compound	case	theory	remark	enthalpy at 298 K relative to the separated reactants [kJ/mol]
encounter complex of the gas-phase protolysis Zr(N(CH<sub>3</sub>)<sub>2</sub>)4 + HCOOH → Zr(N(CH<sub>3</sub>)<sub>2</sub>)3(HCOO) + HN(CH<sub>3</sub>)<sub>2</sub>	2S+1 = 1	PW6B95-D3(BJ)//ωB97X-D3(BJ)	not checked against measurements	-44.4
reactant complex of the gas-phase protolysis ScCp3 + N2H4 → Sc(NH2NH)Cp2 + CpH	2S+1 = 1	r2SCAN-D4//ωB97X-D3(BJ)	not checked against measurements	-71.5
reactant complex of the gas-phase abstraction Ir(MeCp)(chd) + F → Ir(cyclo[CH2CHCHCHCHCH])(MeCp) + HF	doublet; chd: 1,3-cyclohexadiene	PBE0-D3(BJ)//ωB97X-D3(BJ)	not checked against measurements	-209.4
intermediate in the gas-phase ligand-exchange reaction TiF<sub>4</sub> + SnCl<sub>4</sub> → TiClF<sub>3</sub> + SnCl<sub>3</sub>F	singlet spin state, old bonds retained alongside the new	r2SCAN-D4//ωB97X-D3(BJ)	not checked against measurements	20.5
product complex of Sb(N(CH<sub>3</sub>)<sub>2</sub>)3 + HCOOH → Sb(N(CH<sub>3</sub>)<sub>2</sub>)2(HCOO) + HN(CH<sub>3</sub>)<sub>2</sub> (gas-phase protolysis)	2S+1 = 1	r2SCAN-D4//ωB97X-D3(BJ)	not checked against measurements	-86.1
reactant complex of the gas-phase insertion Ti(N(CH3)2)2Cl2 + SiF2 → Ti(N(CH3)2)2(SiClF2)Cl	2S+1 = 1	PW6B95-D3(BJ)//ωB97X-D3(BJ)	not checked against measurements	-38.9
reactant complex of the gas-phase reaction Hf(CH3O)(MeCp)2(CH3) + Si(O)(OSiH3)2 → Hf(OSi(OCH3)(OSiH3)2)(MeCp)2(CH3)	singlet; second reactant: a molecular model of a silanone, which is an Si=O; surface modeled: silica	PW6B95-D3(BJ)//ωB97X-D3(BJ)	not checked against measurements	-198.9
an intermediate of the gas-phase ligand exchange RuOF4 + AlI3 → RuOF3I + AlFI2	singlet, with both the old and the new bonds	ωB97M-V//ωB97X-D3(BJ)	not checked against measurements	-145.4
the product complex of the gas-phase ligand exchange RhCl(CO)2 + Ga(CH3)3 → Rh(CH3)(CO)2 + Ga(CH3)2Cl	singlet	PW6B95-D3(BJ)//ωB97X-D3(BJ)	not checked against measurements	-144.9
complex of Ta(CH<sub>3</sub>O)(CH<sub>3</sub>)<sub>4</sub> with Al(CH<sub>3</sub>O)(CH<sub>3</sub>)<sub>2</sub> formed when Ta(CH<sub>3</sub>O)<sub>2</sub>(CH<sub>3</sub>)<sub>3</sub> and Al(CH<sub>3</sub>)<sub>3</sub> exchange ligands in the gas phase	2S+1 = 1	PW6B95-D3(BJ)//ωB97X-D3(BJ)	not checked against measurements	-97.8
the reactant complex of the gas-phase ligand exchange Al(C2H5)2(CH3) + Al(CH3)3 → Al(C2H5)(CH3)2 + Al(C2H5)(CH3)2	singlet	PBE0-D3(BJ)//ωB97X-D3(BJ)	not checked against measurements	-99.0
an intermediate of the gas-phase ligand exchange Sc(Me-amd)Cp2 + SiH3N(CH3)2 → Sc(N(CH3)2)Cp2 + SiH3N(C(CH3)(NCH3))(CH3)	singlet, with both the old and the new bonds; Me-amd: N,N'-dimethylacetamidinate	PBE0-D3(BJ)//ωB97X-D3(BJ)	not checked against measurements	25.6
product complex of the gas-phase silylation Co(tmeda)Cl2 + SiH2Cl2 → Co(SiHCl2)(tmeda)Cl + HCl	quartet; tmeda: tetramethylethylenediamine	PBE0-D3(BJ)//ωB97X-D3(BJ)	not checked against measurements	68.0
reactant complex of the gas-phase oxygen transfer IrCp + N2O → IrOCp + N2	triplet spin state	PBE0-D3(BJ)//ωB97X-D3(BJ)	not checked against measurements; strong spin-orbit coupling is left out	-143.2
intermediate of the gas-phase ligand exchange YCp3 + AlCl3 → YCp2Cl + AlCpCl2	singlet spin state, old bonds retained alongside the new	ωB97M-V//ωB97X-D3(BJ)	not checked against measurements	-126.5
complex of MoO<sub>2</sub>(C<sub>2</sub>H<sub>5</sub>)<sub>2</sub> with Zn(C<sub>2</sub>H<sub>5</sub>)Br formed when MoO<sub>2</sub>(C<sub>2</sub>H<sub>5</sub>)Br and Zn(C<sub>2</sub>H<sub>5</sub>)<sub>2</sub> exchange ligands in the gas phase	2S+1 = 1	PBE0-D3(BJ)//ωB97X-D3(BJ) (ωB97X-V for some structures)	not checked against measurements	-110.5
reactant complex of the gas-phase abstraction TiCpCl3 + SiCl3 → TiCpCl2 + SiCl4	spin doublet	PBE0-D3(BJ)//ωB97X-D3(BJ)	not checked against measurements	-22.7
reactant complex of the gas-phase ligand exchange Sb(N(CH3)2)3 + AlCl3 → Sb(N(CH3)2)2Cl + Al(N(CH3)2)Cl2	2S+1 = 1	PBE0-D3(BJ)//ωB97X-D3(BJ)	not checked against measurements	-184.7
reactant complex of the gas-phase silylation Ni(dmap)2 + SiH2Cl2 → Ni(SiHCl2)(dmap) + Hdmap	singlet; Hdmap: 1-dimethylamino-2-propanol, dmap: 1-dimethylamino-2-propoxide	PW6B95-D3(BJ)//ωB97X-D3(BJ)	not checked against measurements; spin-contaminated	-48.0
gas-phase WH<sub>3</sub>(O)Cl···BH<sub>3</sub> adduct formed prior to ligand exchange to WH<sub>4</sub>(O) and BH<sub>2</sub>Cl	2S+1 = 1	r2SCAN-D4//ωB97X-D3(BJ) (ωB97X-V for some structures)	not checked against measurements	-145.4
intermediate in the gas-phase ligand-exchange reaction TaH<sub>2</sub>F<sub>3</sub> + BH<sub>3</sub> → TaH<sub>3</sub>F<sub>2</sub> + BH<sub>2</sub>F	singlet spin state, old bonds retained alongside the new	PW6B95-D3(BJ)//ωB97X-D3(BJ)	not checked against measurements	-90.6
intermediate of the gas-phase ligand exchange Sc(Me-amd)Cp2 + AlCl3 → ScCp2Cl + Al(Me-amd)Cl2	singlet, with both the old and the new bonds; Me-amd: N,N'-dimethylacetamidinate	ωB97M-V//ωB97X-D3(BJ)	not checked against measurements	-181.9
reaction intermediate of Ru(CH<sub>2</sub>CHCH<sub>2</sub>)<sub>2</sub> + SiH<sub>2</sub>Cl<sub>2</sub> → Ru(CH<sub>2</sub>CHCH<sub>2</sub>)<sub>2</sub>(SiH<sub>2</sub>Cl)Cl (oxidative addition, gas phase)	singlet spin state, old bonds retained alongside the new	r2SCAN-D4//ωB97X-D3(BJ)	not checked against measurements	-150.8
reactant complex of the gas-phase abstraction Rh(EtCp)(CO)2 + Cl → Rh(cyclo[C(CH2CH2)CHCHCHCH])(CO)2 + HCl	spin doublet	PBE0-D3(BJ)//ωB97X-D3(BJ)	not checked against measurements	-148.6
the reactant complex of the gas-phase addition Mo((CH3)3CN)2Cl2 + H2O → Mo((CH3)3CNH)((CH3)3CN)(OH)Cl2	singlet	ωB97M-V//ωB97X-D3(BJ)	not checked against measurements	-44.1
Ru(CH<sub>2</sub>CHCH<sub>2</sub>)<sub>2</sub>···H<sub>2</sub>O precursor complex on the gas-phase oxidative-addition pathway to RuH(CH<sub>2</sub>CHCH<sub>2</sub>)<sub>2</sub>(OH)	2S+1 = 1	ωB97M-V//ωB97X-D3(BJ)	not checked against measurements	-57.9
the reactant complex of the gas-phase ligand exchange SnH3Cl + BH3 → SnH4 + BH2Cl	singlet	r2SCAN-D4//ωB97X-D3(BJ)	not checked against measurements	-76.6
product complex of the gas-phase ligand exchange Rh(hfac)(CO)2 + SiH2I2 → RhI(CO)2 + SiH2IOC(CF3)(CHC(CF3)(O))	singlet; hfac: hexafluoroacetylacetonate	r2SCAN-D4//ωB97X-D3(BJ)	not checked against measurements	-32.2
product complex of the gas-phase reaction Hf(MeCp)2(CH3)2 + SiH(NH2)3 → HfH(MeCp)(CH3)2 + Si(NH2)3(cyclo[C(CH3)CHCHCHCH])	singlet; second reactant: a molecular model of a hydride on nitride; surface modeled: silicon nitride	r2SCAN-D4//ωB97X-D3(BJ)	not checked against measurements	93.1
intermediate of the gas-phase protolysis Co(EtCp)2 + HI → Co(EtCp)I + EtCpH	doublet, whose only reacting bonds are the old Co-C and the new H-C; EtCpH: 1-ethylcyclopentadiene	ωB97M-V//ωB97X-D3(BJ)	not checked against measurements	43.4
intermediate in the gas-phase ligand-exchange reaction NbHCl<sub>4</sub> + BH<sub>3</sub> → NbH<sub>2</sub>Cl<sub>3</sub> + BH<sub>2</sub>Cl	singlet spin state, old bonds retained alongside the new	ωB97M-V//ωB97X-D3(BJ)	not checked against measurements	-72.3
pre-reaction complex of the gas-phase oxidative addition Ir(Me-amd)(CO) + CH<sub>3</sub>OH → IrH(Me-amd)(CH<sub>3</sub>O)(CO)	singlet; Me-amd: N,N'-dimethylacetamidinate	r2SCAN-D4//ωB97X-D3(BJ)	not checked against measurements	-115.3